Simulation summary

* La2Rh2Pd (Immm): DFT-r2SCAN real permittivity ε′ at 633 nm 7.6, imaginary relative permittivity (2nk) at 633 nm 27
* SrPdGa (P21/c): DFT-r2SCAN width of the hyperbolic region 0.00 eV, interband ε2 averaged over 800–2500 nm 38
* Ca2CoRhO6 (P-1): r²SCAN+U C45 14.6 GPa, C46 -2.5 GPa, C56 3.0 GPa
* Zr5TaSi4 (P4/m): DFT-r2SCAN average volume per atom 18 Å³/atom
* Ca3Mg2Al4 (C2/m): DFT-r2SCAN shortest Al–Al distance 2.74 Å, Mg–Al nearest-neighbor distance 2.87 Å, Ca–Al nearest-neighbor distance 3.12 Å
* Na2VPN4 (I-4): r²SCAN shifted to the HSE06 gap long-wavelength index of refraction 2.34, clamped-ion dielectric permittivity ε(∞) 5.49, n at 589 nm 2.51, Δn (long-wavelength limit) 0.023, birefringence at 589 nm 0.048, Abbe number 9.7
* Hf2SnP (R3m): DFT-r2SCAN lightness (L*) 75, redness (a*) 1, colour coordinate b* 0.00, chroma in the CIE L*a*b* colour space 1
* Pt4Cu15Au (P4/mmm): DFT-r2SCAN enthalpy of formation -0.1 eV/atom
* C10H10Cl2N2O4 (P21/c): r²SCAN+rVV10 H–O nearest-neighbor distance 1.00 Å, H–N nearest-neighbor distance 1.02 Å, C–H nearest-neighbor distance 1.08 Å, C–O nearest-neighbor distance 1.24 Å, shortest C–C distance 1.39 Å, C–Cl nearest-neighbor distance 1.73 Å
* FePt2Cu (P4/mmm): DFT-r2SCAN spectral reflectance R(λ) at 450 nm 64 %, spectral reflectance R(λ) at 550 nm 62 %, spectral reflectance R(λ) at 633 nm 64 %, spectral reflectance R(λ) at 650 nm 63 %
* InSbS3 (C2/m): r²SCAN+rVV10 mean Bader effective charge QB of In 1.37 e, mean Bader effective charge QB of Sb 1.25 e, mean Bader effective charge QB of S -0.87 e
* Ba2AsN2 (C2/m): r²SCAN+rVV10 2p-projected electron count per N site in the occupied bands 3.4, occupied N 2p band centre relative to the VBM -6.94 eV
* K3NaSe4 (Immm): r²SCAN+rVV10 shifted to the HSE06 gap long-wavelength index of refraction 1.95, clamped-ion dielectric permittivity ε(∞) 3.81, n at 589 nm 2.05, Δn (long-wavelength limit) 0.452, birefringence at 589 nm 0.585, energy at which direct absorption first reaches 1 per micrometre 2.20 eV
* RuPd3In4 (P4/mmm): DFT-r2SCAN average QTAIM atomic volume of Ru 18.2 Å^3, average QTAIM atomic volume of Pd 18.4 Å^3, average QTAIM atomic volume of In 15.9 Å^3
* SrPt2AlGe (P4/nmm): DFT-r2SCAN ε2^inter(3 eV) 6.6, ε2^inter(5 eV) 5.0
* NiCoSe4 (P21/c): DFT-r2SCAN 3d-projected electron count per Ni site in the occupied bands 8.6, occupied Ni 3d band centre relative to EF -2.87 eV, 3d-projected electron count per Co site in the occupied bands 7.8, occupied Co 3d band centre relative to EF -2.00 eV, 4p-projected electron count per Se site in the occupied bands 4.3, occupied Se 4p band centre relative to EF -4.44 eV
* SrYF5 (P4/mmm): DFT-r2SCAN average volume per atom 13 Å³/atom
* K2Hf(AsO4)2 (P-3): DFT-r2SCAN principal EFG component Vzz at the K site -2.41 ×10²¹ V/m², ηQ(K) 0.00, modulus of the potassium nuclear quadrupole coupling e²Qq/h 3.51 MHz, highest zero-field quadrupole resonance frequency of the K nuclei 1.76 MHz, principal EFG component Vzz at the Hf site -1.77 ×10²¹ V/m², ηQ(Hf) 0.00
* Pb3EuI8 (R-3m): r²SCAN+rVV10 formation energy relative to the convex hull 3 meV per atom, cohesive energy 2.95 eV/atom, calculated density 5.80 g/cc, formation energy E_f calculated with spin–orbit coupling (SOC) -0.939 eV/atom
* YIn3Se6 (P21/m): r²SCAN+rVV10 theoretical energy gap 0.7 eV
* BiMnO4 (I41/amd): DFT-HSE06 theoretical minimum direct energy gap 0.67 eV
* FrBi2Cl7 (Cmmm): r²SCAN+rVV10 mean Bader effective charge QB of Fr 0.91 e, mean Bader effective charge QB of Bi 1.80 e, mean Bader effective charge QB of Cl -0.64 e
* La3Te4Br (Pnma): r²SCAN+rVV10 ΔE(VB1–VB2) 0.05 eV
* ZnSnP4O12 (C2/c): r²SCAN shifted to the HSE06 gap long-wavelength index of refraction 1.69, clamped-ion dielectric permittivity ε(∞) 2.87, n at 589 nm 1.72, Δn (long-wavelength limit) 0.047, birefringence at 589 nm 0.052, Abbe number 39
* TiRhZn2 (Pmmn): DFT-r2SCAN Ti–Rh nearest-neighbor distance 2.59 Å, shortest Zn–Zn distance 2.61 Å
* ScZrCS (P63mc): DFT-r2SCAN spectral reflectance R(λ) at 450 nm 45 %, spectral reflectance R(λ) at 550 nm 38 %, spectral reflectance R(λ) at 633 nm 34 %, spectral reflectance R(λ) at 650 nm 34 %
* Ge2SeS3 (Cm): r²SCAN+rVV10 hole eff. mass (19° from c) 1.5 m_e, b-axis hole mass mh,b 2.0 m_e, hole effective mass mh* at 19° from the (100) normal 3.7 m_e
* ZrGeAs (P4/nmm): DFT-r2SCAN unscreened Drude plasma frequency ħω_p 5.06 eV, smallest eigenvalue of the unscreened plasma frequency tensor 2.34 eV, lowest volume plasmon energy Ep 18.36 eV, percentage of solar radiation absorbed by an opaque slab 47 %, T_lum (film thickness 10 nm) 24 %, width of the hyperbolic region 0.08 eV
* KNiAsCl6 (P312): r²SCAN+U+rVV10 μ_Ni 1.69 μB, μ_Cl 0.04 μB
* Ba3Ag4In2 (C2/m): DFT-r2SCAN absorption cross section per unit volume of a small sphere in water from 400 to 700 nm 34 μm²/μm³, absorption cross section per unit volume of a small sphere in water from 700 to 1350 nm 6.2 μm²/μm³
* Ag5Au2Bi (Immm): DFT-HSE06 theoretical energy gap 0.0 eV
* GdTaC2 (R-3m): DFT-HSE06 theoretical energy gap 0.0 eV